[transition-state theory on PBEsol with r2SCAN+rVV10's prefactor] lone copper adatom at an A step on Cu(111) whose edge has aluminum in every second site (remark: the same calculation in r2SCAN+rVV10 missed its lab check on barriers; the added element's arrangement is assumed; the prefactor is assumed, and may be tenfold off): per-path rate constant for interlayer exchange down the step at 25 °C = 5.6e+07 s⁻¹, per-path rate constant for interlayer exchange down the step at 100 °C = 4.6e+08 s⁻¹, per-path rate constant for interlayer exchange down the step at 250 °C = 5.1e+09 s⁻¹, per-path rate constant for interlayer exchange down the step at 400 °C = 1.9e+10 s⁻¹
[transition-state theory on PBEsol] lone iridium adatom at an A step on Ir(111) whose edge has manganese in every second site (remark: the same calculation in r2SCAN+rVV10 missed its lab check on barriers; the adatom is metastable, as it's lower once it enters or rearranges the surface; the added element's arrangement is assumed; the prefactor is assumed, and may be tenfold off): per-path rate constant for interlayer exchange down the step at 25 °C = 6.4e+10 s⁻¹, per-path rate constant for interlayer exchange down the step at 100 °C = 1.4e+11 s⁻¹
[transition-state theory on PBEsol] a single Cu adatom at a close-packed step of Rh(100) (remark: the same calculation in r2SCAN+rVV10 missed its lab check on barriers; the prefactor is assumed, and may be tenfold off): per-path rate constant for interlayer exchange down the step at 25 °C = 9e-13 s⁻¹, per-path rate constant for interlayer exchange down the step at 100 °C = 7.9e-08 s⁻¹, per-path rate constant for interlayer exchange down the step at 250 °C = 0.034 s⁻¹, per-path rate constant for interlayer exchange down the step at 400 °C = 46 s⁻¹